Compound; Symmetry; Case; Method; WF [eV]
Nb₂WMo; Fm3̄m; (110) surface, slab thickness = 4.5 Å; DFT-LDA; 4.30
TiTe; P4/nmm; 2D slab, 1-layer slab; r²SCAN+D3(BJ); 3.80